Calculated properties

BaSrAg2Te2F2 (P4mm), S substituting for F, 1 in 8 by HSE06 hybrid DFT → calculated largest energy gap near the Fermi level 2.080 eV, calculated energy gap between occupied and unoccupied states 0.000 eV
orthorhombic ordered Si0.5Ge0.375Sn0.125 (No. 38) by HSE06 hybrid DFT → calculated largest energy gap near the Fermi level 0.472 eV, calculated energy gap between occupied and unoccupied states 0.472 eV
rhombohedral ordered Ge1.5Si1.5C4 (No. 160), P-on-Si substitution (site 2 of 3), 8.33% P by HSE06 hybrid DFT → calculated largest energy gap near the Fermi level 1.188 eV, calculated energy gap between occupied and unoccupied states 0.000 eV
galena (lead(II) sulfide) by HSE06 hybrid DFT → calculated largest energy gap near the Fermi level 0.767 eV, calculated energy gap between occupied and unoccupied states 0.767 eV; vs measured: band gap = 0.41 eV (cubic, 298 K)
ordered Sn0.5Ge0.5Se2, two-dimensional crystal by DFT-LDA → calculated largest energy gap near the Fermi level 0.351 eV, calculated energy gap between occupied and unoccupied states 0.351 eV
Sr3Al3Ge2SbO14 (P321), Ag substituting for Sr, 1 in 6 by HSE06 hybrid DFT → calculated largest energy gap near the Fermi level 3.627 eV, calculated energy gap between occupied and unoccupied states 1.435 eV, total spin moment per cell 1 μ_B, maximum site-projected spin moment 0.469 μ_B
Hg4ZnSeTe4 (I-4), neutral Te interstitial, 30-atom cell by HSE06 hybrid DFT → calculated largest energy gap near the Fermi level 0.684 eV, calculated energy gap between occupied and unoccupied states 0.684 eV
In2Ga4P5As (P3m1), Pb substituting for Ga (site 2 of 4), 1 in 16 by r2SCAN meta-GGA (remark: doubtful) → calculated largest energy gap near the Fermi level 0.339 eV
BaMg2P2 (I4/mmm) by DSH → calculated largest energy gap near the Fermi level 1.469 eV, calculated energy gap between occupied and unoccupied states 1.469 eV
orthorhombic Na2SnBr4 (No. 65), In-on-Sn substitution, 1 in 4 by r2SCAN0 (remark: doubtful) → calculated largest energy gap near the Fermi level 1.754 eV
monoclinic NaBiHf2O6 (No. 12) by HSE06 hybrid DFT → calculated largest energy gap near the Fermi level 4.391 eV, calculated energy gap between occupied and unoccupied states 4.391 eV
monoclinic InAl2P2As (No. 8) by sX-LDA → calculated largest energy gap near the Fermi level 1.822 eV, calculated energy gap between occupied and unoccupied states 1.822 eV
cubic Sr3GeO5 (No. 215), neutral Ge-site vacancy, 36-atom cell by HSE06 hybrid DFT → calculated largest energy gap near the Fermi level 2.412 eV, calculated energy gap between occupied and unoccupied states 2.412 eV, total spin moment per cell 4 μ_B, maximum site-projected spin moment 0.720 μ_B
InAsS3, neutral S-site vacancy (next to 1 As and 2 In) in a sheet, 20-atom cell by HSE06 hybrid DFT → calculated largest energy gap near the Fermi level 1.440 eV, calculated energy gap between occupied and unoccupied states 1.440 eV
monoclinic YTl2BiS4 (No. 10), Zr-on-Bi substitution, 1 in 4 by r2SCAN meta-GGA → calculated largest energy gap near the Fermi level 1.205 eV, calculated energy gap between occupied and unoccupied states 0.000 eV
monoclinic ordered Ga0.25Al0.75As0.625Sb0.375 (No. 8) by r2SCAN meta-GGA → calculated largest energy gap near the Fermi level 0.911 eV, calculated energy gap between occupied and unoccupied states 0.911 eV